Simulation summary

| formula | space group | functional | result |
|---|---|---|---|
| Y2Cu3Zn2 | C2/m | r2SCAN meta-GGA | volume 17.6 Å3/atom |
| LaY2Rh9 | R-3m | r2SCAN meta-GGA | imaginary dielectric function ε2 (interband only) at 0.5 eV 87; imaginary dielectric function ε2 (interband only) at 0.75 eV 68; imaginary dielectric function ε2 (interband only) at 1 eV 60; imaginary dielectric function ε2 (interband only) at 1.25 eV 50; imaginary dielectric function ε2 (interband only) at 1.5 eV 43; imaginary dielectric function ε2 (interband only) at 2 eV 28 |
| CaSn2N2 | R-3m | r²SCAN + SOC | valence-band spin splitting Δv 0.00 meV; valence-band spin-splitting strength αv 0.00 eV Å; spin splitting of the conduction band 0.00 meV; spin-splitting coefficient αCB 0.00 eV Å |
| Ac4RhO7 | C2/m | HSE06 hybrid DFT | maximum absolute local magnetic moment on Rh (atomic-sphere integration) 0.66 Bohr magnetons |
| La2MgNi3P4 | P-4m2 | r2SCAN meta-GGA | volume 16.5 Å3/atom |
| CaCo4O8 | C2/m | HSE06 hybrid DFT | maximum absolute local magnetic moment on Co (atomic-sphere integration) 1.02 Bohr magnetons |
| Pd6CuIn | P4/mmm | r2SCAN meta-GGA | mean Bader charge on palladium atoms -0.20 e; mean Bader charge on copper atoms 0.31 e; mean Bader charge on indium atoms 0.87 e |
| Y2Mg3Ni2 | C2/m | r2SCAN meta-GGA | plasma frequency 3.91 eV; root mean square (RMS) electron velocity on the Fermi surface 4.45 ×10⁵ m/s; electrical resistivity times electron MFP 15.3 ×10⁻¹⁶ Ω m²; smallest intraband plasma frequency 3.33 eV; ωp,max 4.30 eV; resistivity–mean free path product along the best axis 13.0 ×10⁻¹⁶ Ω m² |